Simulation summary

[r2SCAN] V8Ni3Pd (space group C2/m): density = 7.613 g/cc, average nearest-neighbor distance = 2.510 angstrom, lattice constant a = 7.795 angstrom, b lattice parameter = 6.512 angstrom, cell parameter along the c axis = 6.243 angstrom, lattice parameter β (conventional cell) = 108.2 °
[r2SCAN] LiMgRh₂ (space group Fm3̄m, #225): density = 7.216 g/cc, average nearest-neighbor distance = 2.607 angstrom, lattice constant a = 6.020 angstrom, ⟨dNN⟩ (Mg site, 8-fold coordination) = 2.607 angstrom
[PBEsol] ordered Mg₀.₅Cd₀.₅S₀.₂₅Se₀.₅Te₀.₂₅ (space group Amm2, #38): density = 4.425 g/cc, average nearest-neighbor distance = 2.560 angstrom, lattice constant a = 4.280 angstrom, b lattice parameter = 8.591 angstrom, cell parameter along the c axis = 12.06 angstrom, ⟨dNN⟩ (Mg site, 4-fold coordination) = 2.600 angstrom
[HSE06] Ca₂O₆ScTa (space group P4/mmm, #123): density = 5.178 g/cc, average nearest-neighbor distance = 2.137 angstrom, lattice constant a = 5.674 angstrom, cell parameter along the c axis = 4.005 angstrom, ⟨dNN⟩ (Ca site, 12-fold coordination) = 2.836 angstrom
[r2SCAN] Al₇As₃N₂P₂ (space group R3m, #160): density = 3.252 g/cc, average nearest-neighbor distance = 2.193 angstrom, lattice constant a = 3.720 angstrom, cell parameter along the c axis = 64.37 angstrom, ⟨dNN⟩ (N site, 4-fold coordination) = 2.124 angstrom
[PBEsol] Ge₂InS₄ScSe (space group Cm, #8): density = 4.426 g/cc, average nearest-neighbor distance = 2.517 angstrom, lattice constant a = 11.97 angstrom, b lattice parameter = 5.352 angstrom, cell parameter along the c axis = 8.377 angstrom, lattice parameter β (conventional cell) = 134.3 °
[HSE06] Mg₂N₃Nb (space group C2/c, #15): density = 4.171 g/cc, average nearest-neighbor distance = 1.999 angstrom, lattice constant a = 9.468 angstrom, b lattice parameter = 6.139 angstrom, cell parameter along the c axis = 5.683 angstrom, lattice parameter β (conventional cell) = 117.8 °
[r2SCAN] AlAu₂BSe₄ (space group I4̄, #82): density = 7.220 g/cc, average nearest-neighbor distance = 2.256 angstrom, lattice constant a = 5.740 angstrom, cell parameter along the c axis = 10.44 angstrom, ⟨dNN⟩ (Au site, 4-fold coordination) = 2.612 angstrom